transition-state theory with Eckart tunneling on ωB97M-V//ωB97X-D3(BJ) gives the gas-phase protolysis Rh(EtCp)(cod) + HCOOH → Rh(HCOO)(cod) + EtCpH (EtCpH: 1-ethylcyclopentadiene, cod: 1,5-cyclooctadiene) (remark: this method missed its lab check on rates; part of the path wasn't followed, so the barrier may be higher) a log10 of the ratio of reaction rate to collision rate at 100 °C in the high-pressure limit of -20.0, a log10 of the ratio of reaction rate to collision rate at 200 °C in the high-pressure limit of -17.1, a log10 of the ratio of reaction rate to collision rate at 300 °C in the high-pressure limit of -15.2 and a log10 of the ratio of reaction rate to collision rate at 400 °C in the high-pressure limit of -13.8.
transition-state theory with Eckart tunneling on ωB97M-V//ωB97X-D3(BJ) (ωB97X-V for some structures) gives the gas-phase insertion reaction of SiF2 with RuCl2(CO)3 giving Ru(SiClF2)Cl(CO)3 (remark: this method missed its lab check on rates; in ωB97M-V at 300 °C it's limited by collisions, so only an upper bound; part of the path wasn't followed, so the barrier may be higher; overstated, as the saddle lies below the reactants; may be far slower at low pressure) a log10 of the ratio of reaction rate to collision rate at 100 °C in the high-pressure limit of 0.0, a log10 of the ratio of reaction rate to collision rate at 200 °C in the high-pressure limit of 0.0, a log10 of the ratio of reaction rate to collision rate at 300 °C in the high-pressure limit of 0.0 and a log10 of the ratio of reaction rate to collision rate at 400 °C in the high-pressure limit of 0.0.
transition-state theory with Eckart tunneling on ωB97M-V//ωB97X-D3(BJ) gives the gas-phase reaction Ga(C2H5)2(OH) + H2O → Ga(C2H5)(OH)2 + C2H6 (remark: this method missed its lab check on rates) a log10 of the ratio of reaction rate to collision rate at 100 °C in the high-pressure limit of -11.7, a log10 of the ratio of reaction rate to collision rate at 200 °C in the high-pressure limit of -10.3, a log10 of the ratio of reaction rate to collision rate at 300 °C in the high-pressure limit of -9.3 and a log10 of the ratio of reaction rate to collision rate at 400 °C in the high-pressure limit of -8.5.
transition-state theory with Eckart tunneling on ωB97M-V//ωB97X-D3(BJ) predicts that the gas-phase abstraction reaction of Zn(C2H5)2 with NH2 to give Zn(CH3CH)(C2H5) and NH3 has a log10 of the ratio of reaction rate to collision rate at 100 °C in the high-pressure limit of -6.2, a log10 of the ratio of reaction rate to collision rate at 200 °C in the high-pressure limit of -5.7, a log10 of the ratio of reaction rate to collision rate at 300 °C in the high-pressure limit of -5.4 and a log10 of the ratio of reaction rate to collision rate at 400 °C in the high-pressure limit of -5.1.
transition-state theory with Eckart tunneling on ωB97M-V//ωB97X-D3(BJ) gives the gas-phase protolysis MnCp2 + HI → MnCpI + CpH (remark: this method missed its lab check on rates; a ground state's spin is unsure) a log10 of the ratio of reaction rate to collision rate at 100 °C in the high-pressure limit of -6.8, a log10 of the ratio of reaction rate to collision rate at 200 °C in the high-pressure limit of -6.1, a log10 of the ratio of reaction rate to collision rate at 300 °C in the high-pressure limit of -5.7 and a log10 of the ratio of reaction rate to collision rate at 400 °C in the high-pressure limit of -5.3.
transition-state theory with Eckart tunneling on ωB97M-V//ωB97X-D3(BJ) gives the gas-phase protolysis Si(CH3)3(OCH3) + CH3OH → Si(CH3)2(OCH3)2 + CH4 (remark: this method missed its lab check on rates) a log10 of the ratio of reaction rate to collision rate at 100 °C in the high-pressure limit of -28.4, a log10 of the ratio of reaction rate to collision rate at 200 °C in the high-pressure limit of -23.7, a log10 of the ratio of reaction rate to collision rate at 300 °C in the high-pressure limit of -20.6 and a log10 of the ratio of reaction rate to collision rate at 400 °C in the high-pressure limit of -18.3.
transition-state theory with Eckart tunneling on ωB97M-V//ωB97X-D3(BJ) gives the protonolysis reaction AlF3 + CH3C(O)OH → Al(CH3C(O)O)F2 + HF in the gas phase (remark: this method missed its lab check on rates; in ωB97M-V at 300 °C it's limited by collisions, so only an upper bound; overstated, as the saddle lies below the reactants; the pair may be trapped as a complex) a log10 of the ratio of reaction rate to collision rate at 100 °C in the high-pressure limit of 0.0, a log10 of the ratio of reaction rate to collision rate at 200 °C in the high-pressure limit of 0.0, a log10 of the ratio of reaction rate to collision rate at 300 °C in the high-pressure limit of -0.3 and a log10 of the ratio of reaction rate to collision rate at 400 °C in the high-pressure limit of -0.7.
transition-state theory with Eckart tunneling on ωB97M-V//ωB97X-D3(BJ) gives the gas-phase ligand exchange Rh(C2H4)2(acac) + Si2H6 → RhH(C2H4)2 + CH3C(O)CHC(CH3)OSiH2SiH3 (acac: acetylacetonate) (remark: not checked against measurements) a log10 of the ratio of reaction rate to collision rate at 100 °C in the high-pressure limit of -17.3, a log10 of the ratio of reaction rate to collision rate at 200 °C in the high-pressure limit of -14.8, a log10 of the ratio of reaction rate to collision rate at 300 °C in the high-pressure limit of -13.2 and a log10 of the ratio of reaction rate to collision rate at 400 °C in the high-pressure limit of -12.0.
transition-state theory with Eckart tunneling on ωB97M-V//ωB97X-D3(BJ) predicts that gas-phase SiH2Cl2 activation by IrCl3 through oxidative addition to yield Ir(SiH2Cl)Cl4 (remark: this method missed its lab check on rates; overstated, as the saddle lies below the reactants; may be far slower at low pressure; strong spin-orbit coupling is left out) has a log10 of the ratio of reaction rate to collision rate at 100 °C in the high-pressure limit of -5.9, a log10 of the ratio of reaction rate to collision rate at 200 °C in the high-pressure limit of -5.9, a log10 of the ratio of reaction rate to collision rate at 300 °C in the high-pressure limit of -5.9 and a log10 of the ratio of reaction rate to collision rate at 400 °C in the high-pressure limit of -5.9.
transition-state theory with Eckart tunneling on ωB97M-V//ωB97X-D3(BJ) gives the homogeneous gas reaction in which SiHCl2CH3 and Al(CH3)3 swap ligands to yield SiCl2(CH3)2 and AlH(CH3)2 (remark: not checked against measurements) a log10 of the ratio of reaction rate to collision rate at 100 °C in the high-pressure limit of -18.7, a log10 of the ratio of reaction rate to collision rate at 200 °C in the high-pressure limit of -16.1, a log10 of the ratio of reaction rate to collision rate at 300 °C in the high-pressure limit of -14.4 and a log10 of the ratio of reaction rate to collision rate at 400 °C in the high-pressure limit of -13.2.
transition-state theory with Eckart tunneling on ωB97M-V//ωB97X-D3(BJ) predicts that the gas-phase ligand exchange SiH2(OCH3)2 + SiH4 → SiH3OCH3 + SiH3OCH3 (remark: not checked against measurements; part of the path wasn't followed, so the barrier may be higher) has a log10 of the ratio of reaction rate to collision rate at 100 °C in the high-pressure limit of -19.5, a log10 of the ratio of reaction rate to collision rate at 200 °C in the high-pressure limit of -16.3, a log10 of the ratio of reaction rate to collision rate at 300 °C in the high-pressure limit of -14.2 and a log10 of the ratio of reaction rate to collision rate at 400 °C in the high-pressure limit of -12.7.
transition-state theory with Eckart tunneling on ωB97M-V//ωB97X-D3(BJ) gives the gas-phase reaction BF(CH3)2 + HF → BF2CH3 + CH4 (remark: this method missed its lab check on rates) a log10 of the ratio of reaction rate to collision rate at 100 °C in the high-pressure limit of -16.3, a log10 of the ratio of reaction rate to collision rate at 200 °C in the high-pressure limit of -13.8, a log10 of the ratio of reaction rate to collision rate at 300 °C in the high-pressure limit of -12.1 and a log10 of the ratio of reaction rate to collision rate at 400 °C in the high-pressure limit of -10.8.
transition-state theory with Eckart tunneling on ωB97M-V//ωB97X-D3(BJ) predicts that the gas-phase reaction AlH2(CH3) + H2 → AlH3 + CH4 (remark: this method missed its lab check on rates) has a log10 of the ratio of reaction rate to collision rate at 100 °C in the high-pressure limit of -18.8, a log10 of the ratio of reaction rate to collision rate at 200 °C in the high-pressure limit of -15.7, a log10 of the ratio of reaction rate to collision rate at 300 °C in the high-pressure limit of -13.7 and a log10 of the ratio of reaction rate to collision rate at 400 °C in the high-pressure limit of -12.2.
transition-state theory with Eckart tunneling on ωB97M-V//ωB97X-D3(BJ) predicts that the homogeneous gas reaction in which MoO2Cl2 and Ga(CH3)3 swap ligands to yield MoO2(CH3)Cl and Ga(CH3)2Cl (remark: not checked against measurements; overstated, as the saddle lies below the reactants) has a log10 of the ratio of reaction rate to collision rate at 100 °C in the high-pressure limit of -6.3, a log10 of the ratio of reaction rate to collision rate at 200 °C in the high-pressure limit of -6.2, a log10 of the ratio of reaction rate to collision rate at 300 °C in the high-pressure limit of -6.1 and a log10 of the ratio of reaction rate to collision rate at 400 °C in the high-pressure limit of -6.0.
transition-state theory with Eckart tunneling on ωB97M-V//ωB97X-D3(BJ) gives the gas-phase protolysis WH2Cp2 + CH3CH2OH → WH(CH3CH2O)Cp2 + H2 (remark: this method missed its lab check on rates) a log10 of the ratio of reaction rate to collision rate at 100 °C in the high-pressure limit of -36.7, a log10 of the ratio of reaction rate to collision rate at 200 °C in the high-pressure limit of -30.2, a log10 of the ratio of reaction rate to collision rate at 300 °C in the high-pressure limit of -25.9 and a log10 of the ratio of reaction rate to collision rate at 400 °C in the high-pressure limit of -22.8.
transition-state theory with Eckart tunneling on ωB97M-V//ωB97X-D3(BJ) predicts that the gas-phase protolysis Al(CH3CH(CH3)O)(CH3)2 + HBr → Al(CH3CH(CH3)O)(CH3)Br + CH4 (remark: this method missed its lab check on rates) has a log10 of the ratio of reaction rate to collision rate at 100 °C in the high-pressure limit of -6.1, a log10 of the ratio of reaction rate to collision rate at 200 °C in the high-pressure limit of -5.8, a log10 of the ratio of reaction rate to collision rate at 300 °C in the high-pressure limit of -5.5 and a log10 of the ratio of reaction rate to collision rate at 400 °C in the high-pressure limit of -5.3.
transition-state theory with Eckart tunneling on ωB97M-V//ωB97X-D3(BJ) gives the gas-phase protolysis Ru(dmpd)2 + CH3OH → Ru(CH3O)(dmpd) + Hdmpd (Hdmpd: 2,4-dimethyl-1,3-pentadiene, dmpd: 2,4-dimethylpentadienyl) (remark: this method missed its lab check on rates) a log10 of the ratio of reaction rate to collision rate at 100 °C in the high-pressure limit of -16.3, a log10 of the ratio of reaction rate to collision rate at 200 °C in the high-pressure limit of -13.6, a log10 of the ratio of reaction rate to collision rate at 300 °C in the high-pressure limit of -12.2 and a log10 of the ratio of reaction rate to collision rate at 400 °C in the high-pressure limit of -11.1.
transition-state theory with Eckart tunneling on ωB97M-V//ωB97X-D3(BJ) gives the gas-phase oxidative addition Pt(CH3)2(CO)2 + Si2H6 → Pt(SiH3)2(CH3)2(CO)2 (remark: this method missed its lab check on rates; may be far slower at low pressure) a log10 of the ratio of reaction rate to collision rate at 100 °C in the high-pressure limit of -17.9, a log10 of the ratio of reaction rate to collision rate at 200 °C in the high-pressure limit of -15.3, a log10 of the ratio of reaction rate to collision rate at 300 °C in the high-pressure limit of -13.6 and a log10 of the ratio of reaction rate to collision rate at 400 °C in the high-pressure limit of -12.5.
transition-state theory with Eckart tunneling on ωB97M-V//ωB97X-D3(BJ) gives the gas-phase reaction of (1,3-butadiene)(cyclopentadienyl)rhodium with CH3OH to form Rh(CH2CHCHCH2)(CH3O) and cyclopentadiene (remark: this method missed its lab check on rates) a log10 of the ratio of reaction rate to collision rate at 100 °C in the high-pressure limit of -24.8, a log10 of the ratio of reaction rate to collision rate at 200 °C in the high-pressure limit of -20.4, a log10 of the ratio of reaction rate to collision rate at 300 °C in the high-pressure limit of -17.7 and a log10 of the ratio of reaction rate to collision rate at 400 °C in the high-pressure limit of -15.8.
transition-state theory with Eckart tunneling on ωB97M-V//ωB97X-D3(BJ) gives the gas-phase protolysis Ru(MeCp)2 + CH3OH → Ru(CH3O)(MeCp) + MeCpH (MeCpH: 1-methylcyclopentadiene) (remark: this method missed its lab check on rates) a log10 of the ratio of reaction rate to collision rate at 100 °C in the high-pressure limit of -33.8, a log10 of the ratio of reaction rate to collision rate at 200 °C in the high-pressure limit of -27.2, a log10 of the ratio of reaction rate to collision rate at 300 °C in the high-pressure limit of -23.2 and a log10 of the ratio of reaction rate to collision rate at 400 °C in the high-pressure limit of -20.4.
transition-state theory with Eckart tunneling on ωB97M-V//ωB97X-D3(BJ) predicts that the homogeneous gas reaction in which TaH2F3 and SiH4 swap ligands to yield TaH3F2 and SiH3F (remark: not checked against measurements) has a log10 of the ratio of reaction rate to collision rate at 100 °C in the high-pressure limit of -12.4, a log10 of the ratio of reaction rate to collision rate at 200 °C in the high-pressure limit of -10.6, a log10 of the ratio of reaction rate to collision rate at 300 °C in the high-pressure limit of -9.5 and a log10 of the ratio of reaction rate to collision rate at 400 °C in the high-pressure limit of -8.6.